Calculated properties

formula	space group	case	theory	d(Ge–Ge) (most elongated Ge–Ge bond, tensile strain ε = 0%) [angstrom]	d(Ge–Ge) (most elongated Ge–Ge bond, tensile strain ε = 1%) [angstrom]	d(Ge–Ge) (most elongated Ge–Ge bond, tensile strain ε = 2.5%) [angstrom]	d(Ge–Ge) (most elongated Ge–Ge bond, tensile strain ε = 5%) [angstrom]	d(Ge–Ge) (most elongated Ge–Ge bond, tensile strain ε = 7.5%) [angstrom]	d(Ge–Ge) (most elongated Ge–Ge bond, tensile strain ε = 10%) [angstrom]
Ge	Fd-3m	under a constant hydrostatic tension of 2 GPa, in tension along [111], other stresses relaxed, stress and strain counted from the hydrostatic state	DFT-r2SCAN	2.485	2.502	2.528	2.577	2.632	2.689